Calculated properties

Q: What does PBEsol, with the gap widened to HSE06's give for SrCa$_{4}$O$_{5}$ in C2/m, No. 12?
A: The optical dielectric constant ε$_{∞}$ with the gap opened to match HSE06 is 3.4 and the static dielectric constant with the band gap corrected to the HSE06 value is 18.5.

Task: estimate the r2SCAN+rVV10 result for CuAsSe in Pnma, No. 62.
Answer: shear modulus 27 GPa and Young's modulus E 71 GPa

Q: What does r2SCAN+rVV10, with independent particles give for NbTe$_{2}$ (niobium(IV) telluride) in P$\bar{6}$m2, No. 187?
A: The film extinction coefficient at 365 nm is 1.89 and the refractive index n of the film at 365 nm is 3.96.

Q: What does r2SCAN give for PdIr$_{2}$F$_{9}$ in P$\bar{1}$, No. 2?
A: The mass per unit volume is 7.22 g/cm3, the E$_{hull}$ (compound itself excluded from the hull) is 5 meV/atom and the atomization energy per atom is 3.75 eV/atom.

Q: What does an independent-particle absorption spectrum (r2SCAN+U) give for CuV2O6 in P-1?
A: The photovoltaic efficiency limit for an absorber thickness of 100 nm is 7.8 %.

Q: What does the bands' velocities (r2SCAN, with PBEsol's spin-orbit correction) give for ZrTiTe4 in P2/m?
A: The r²SCAN intraband plasma frequency with spin-orbit coupling correction, if any is 1.70 eV.

Q: What does HSE06 give for stannite Cu$_{2}$CdGeTe$_{4}$?
A: The calculated direct gap E$_{g}$^dir is 0.74 eV and the calculated band gap with SOC is 0.46 eV.

Task: estimate the phonons alone in r2SCAN, at 300 K result for Ti$_{8}$C$_{5}$ in R$\bar{3}$m, No. 166.
Answer: r2SCAN electron mean free path at 300 K, including any spin-orbit correction 9.5 nm and phonon-limited electrical resistivity at 300 K (r2SCAN, including any spin-orbit correction) 43.49 μΩ-cm

Q: What does r2SCAN give for Sc$_{3}$AgS in Cmcm, No. 63?
A: The shear modulus is 39 GPa and the Young's modulus E is 102 GPa.

Q: What does r2SCAN+rVV10 give for HfAsH in P-6m2?
A: The V/N is 13.4 Å3/atom.

Q: What does Boltzmann equation in r2SCAN+rVV10, with Hg's mass set to 65.4 give for CuHg$_{2}$AlTe$_{4}$ in I$\bar{4}$, No. 82 (temperature: 300, mass of: Hg, mass: 65.4)?
A: The coherence fraction κ$_{C}$/(κ$_{P}$ + κ$_{C}$) at 300 K from r2SCAN BTE calculations with one element's mass modified is 4.61 %, the four-phonon contribution to the total scattering rate of heat-carrying phonons at 300 K with one element's mass modified (BTE, r2SCAN) is 29.3 %, the phonon MFP at 50% κ$_{L}$ accumulation at 300 K from the r2SCAN BTE with the atomic mass of one element modified is 65.5 nm, the κ$_{L}$ along a at 300 K (BTE, r2SCAN, one element's mass modified) is 2.11 W/m·K, the b-axis lattice thermal conductivity at 300 K (BTE, r2SCAN) with the atomic mass of one element changed is 2.11 W/m·K and the r²SCAN Boltzmann transport lattice thermal conductivity κ$_{lat}$ along c at 300 K with an artificial mass for one element is 2.06 W/m·K.

Task: estimate the r2SCAN result for HfZr$_{3}$O$_{8}$ in P$\bar{1}$, No. 2.
Answer: V/N 11.7 Å3/atom

Q: What does r2SCAN+D4 give for HfS$_{2}$Br$_{2}$ in C2/m, No. 12?
A: The B$_{0}$ is 21 GPa.

Q: What does r2SCAN give for the (021) facet of ZrTi$_{3}$N in Cmcm, No. 63?
A: The surface energy per unit area is 1.96 J/m^2.

Q: What does r2SCAN give for AlHf$_{3}$N$_{2}$ in P6$_{3}$/mmc, No. 194?
A: The mass per unit volume is 11.47 g/cm3, the E$_{hull}$ (compound itself excluded from the hull) is 31 meV/atom, the atomization energy per atom is 6.79 eV/atom and the density of states at the Fermi level is 0.28 per eV per atom.

Task: estimate the r2SCAN result for Zr$_{3}$PbO in Cmcm, No. 63.
Answer: shear modulus 43 GPa and Young's modulus E 117 GPa